Calculations on the reaction O-AlMeCl* + OH → O-AlMe(OH)* + Cl (ligand's substitution by a radical; following O-H* + AlMe2Cl → O-AlMeCl* + CH4; the grafted Al is bonded to one O and one OH of the surface) on hydroxylated α-cristobalite SiO2(101) with 4.9 single silanols per nm² (in-plane supercell area 1.63 nm²) with rev-vdW-DF2//r2SCAN+rVV10 (remark: not checked against measurements; no saddle was found) yield an overall barrier height, largest energy difference between any state and a later, higher one, counting desorption of 0.58 eV. With r2SCAN-D4/SMD//B3LYP-D4, we obtain for the aqueous-phase reaction between SiF3(CH2Cl) and H2O forming CH3Cl and SiF3(OH) (1 M undissociated species in pure water, implicit solvent only) (remark: checked against only a few measurements) a reaction Gibbs energy ΔrG at 25 °C of -115.2 kJ mol⁻¹. Calculations on the attack of HF2⁻ on SiF3-CH2Si(OH)3 (a cluster representing SiC or SiCO) with Si–C cleavage in water (3 additional explicit H₂O, etchant at 1 mol L⁻¹, associative reaction path) with r2SCAN-D4/SMD//B3LYP-D4 (remark: this method missed its lab check) yield a G(product complex) − G(separated reactants) at 25 °C of -143.5 kJ mol⁻¹. With r²SCAN, we obtain for Ir migration by the interstitial mechanism in TiN (Fm-3m) a net Bader charge of the Ir atom in the transition state of -0.20 e, an Ir magnetic moment at the saddle point of 0 μ_B, a defect relaxation volume in the saddle-point configuration of 27.3 Å^3, a shortest Ir-N interatomic distance at the saddle point of 1.93 angstrom and a shortest Ir-Ti interatomic distance at the saddle point of 2.14 angstrom. With rev-vdW-DF2, we obtain for the reaction CpH* → (Cp)* + H* on Al/Cu-terminated θ-CuAl2(101) (remark: this method missed its lab check) an intrinsic activation energy of the surface step, from the adsorbed reactant of 0.56 eV and a transition-state energy referenced to the vapour-phase reactant of -0.13 eV. With r2SCAN+rVV10, we obtain for the band of the bend of OH bonded to two Al (mixed with the bend of CH bonded to two C; the 4th highest in wavenumber of 4 such; one mode per cell) at the reacting site after the step O-H* + Hf(MeCp)2Me(OMe) → O-Hf(MeCp)2(OMe)* + CH4 on hydroxyl-covered (0001) face of alpha-Al2O3 with 15.3 bridged OH groups/nm² (1.4 nm² per periodic cell) (remark: such values missed their lab check in r2SCAN+rVV10; the product may have lower forms; less sure, as it couples to atoms that were held) a harmonic wavenumber of 618 cm^-1. With DD-PBE0 + transition-state theory with r2SCAN prefactors, we obtain for Cl on O's site in amorphous InGaZnO4 (mean over sites) (remark: a learned potential made the glass; not checked against measurements; a lower hop is often missed; one hop doesn't show how mobile it is) a log10 of the Cl jump frequency per second via the lowest-barrier path, q = +1, at 100 °C of -10.3, a log10 of the Cl jump frequency per second via the lowest-barrier path, q = +1, at 250 °C of -3.6 and a log10 of the Cl jump frequency per second via the lowest-barrier path, q = +1, at 400 °C of 0.1. With HSE06, we obtain for Al on Si's site next to Si on C's site in 4H-SiC (P63mc) (4H polytype, charge 0, spin 1/2, on the quasi-cubic site of C and the quasi-cubic site of Si, about C3v symmetry, nucleus: C with 3 Si at 1.85 to 1.87 Å and 1 Al at 1.93 Å, 3.14 Å from the atom with the most spin, mean of 3 alike) a smallest-magnitude principal value of the ¹³C hyperfine tensor of 16.5 MHz, an A(¹³C) principal value (second largest in magnitude) of 16.7 MHz, a largest-magnitude principal value of the ¹³C hyperfine tensor of 34.8 MHz and a core contribution to A_iso(¹³C) of -6.23 MHz. Calculations on a single Au adatom at a close-packed step of Ta(110) with transition-state theory on PBEsol (remark: the same calculation in r2SCAN+rVV10 missed its lab check on barriers; the prefactor is assumed, and may be tenfold off) yield a per-path rate constant for interlayer exchange down the step at 25 °C of 0.00028 s⁻¹, a per-path rate constant for interlayer exchange down the step at 100 °C of 0.36 s⁻¹, a per-path rate constant for interlayer exchange down the step at 250 °C of 1300 s⁻¹ and a per-path rate constant for interlayer exchange down the step at 400 °C of 120000 s⁻¹. Calculations on a substitutional Cu impurity at the Al site in B3 AlAs (lowest formation energy configuration for each q) with r²SCAN (remark: the spin is unsure; not checked against measurements) yield an ε(1-/0) − Ev of 0.42 eV, a pressure coefficient of ε(0/-1) − EV of 3 meV/GPa and a rate of change with pressure of EC − ET for the (0/-1) level of -22 meV/GPa. With LAK on r2SCAN geometries, we obtain for an O atom (bonded to 3 Ga; 2.81 Å from the defect) at interstitial H (charge -1; as H on metal; nearest metals Ga at 1.6 Å, Ga at 2.0 Å, Ga at 2.7 Å, Ga at 2.9 Å and Ga at 2.9 Å) in amorphous Ga2O3 (remark: such values missed their lab check; a learned potential made the glass; usually not the lowest form at this charge) a ¹⁷O quadrupolar coupling constant C_Q of 6.00 MHz. With HSE06, we obtain for H at a regular Si–Si bond near the interface of SiO2 on Si0.5Ge0.5(001) held at the Si lattice constant by strain (1.6 Å from interface 1 on the Si0.5Ge0.5 side) (remark: one site in one model; shallow levels aren't counted; its depth differs with its charge) a preferred charge state in the p-type limit (Fermi level at the Si0.5Ge0.5 VBM) of 1 e and a stable charge state at the CBM of Si0.5Ge0.5 of -1 e.